Simulation summary

DFT-PBEsol predicts that TiO2 in the rutile structure with Ti partially replaced by Al and Ta (1 and 1, respectively, in 8 formula units) (lowest arrangement found, (110) film at +2% biaxial strain, space group P1) (remark: not checked against measurements; for one orientation of the dopants) has a softest optical mode frequency at Γ (24 atoms per cell, LO-TO splitting not included) of 42 cm^-1 and a highest long-wavelength optical phonon frequency (24-atom cell, no longitudinal-transverse splitting) of 822 cm^-1.
DFT-r2SCAN gives an O atom (bonded to 2 In and 1 Zn; 3.36 Å from the defect) at an O vacancy holding one H (charge +1; as H on metal; the missing O was bonded to 1 In, 1 Ga and 2 Zn; nearest metals Zn at 1.8 Å, In at 2.2 Å, Zn at 2.3 Å, Zn at 3.0 Å and Ga at 3.1 Å) in amorphous InGaZnO4 (cooled at 3 K/ps) (remark: not checked against measurements; a learned potential made the glass; without the cell's charged background, about 0.2 eV higher per unit of positive charge; with the core hole its sign may differ) an O 1s binding energy shift in the initial-state approximation, relative to the O mean in the pristine film of -0.53 eV and an initial-state chemical shift of the O 1s XPS binding energy from the same atom's defect-free value of -0.11 eV.
rev-vdW-DF2 gives the dissociation of adsorbed CH3C(C)O into adsorbed CH2C(C)O and H on Mo(110) a breaking C-H bond distance at the TS of 1.51 Å, a TS imaginary mode frequency with a frozen slab (absolute value) of 896 cm^-1, a net Bader charge of the adsorbate at the transition state of -1.67 e and an E_ZPE(TS) − E_ZPE(IS) of -0.15 eV.
DFT-HSE06 gives the B-vacancy pair (B_Ga–V_Ga) in hexagonal gallium nitride (charge 0, spin 3/2, about C1 symmetry, nucleus: Ga with 4 N at 1.92 to 1.95 Å, 5.44 Å from the atom with the most spin) (remark: the isotropic part lacks core polarization) a smallest-magnitude principal value of the ⁶⁹Ga hyperfine tensor of -33.7 MHz, an intermediate-magnitude principal value of the ⁶⁹Ga hyperfine tensor of -34.0 MHz and a ⁶⁹Ga principal hyperfine coupling constant (largest in magnitude) of -34.6 MHz.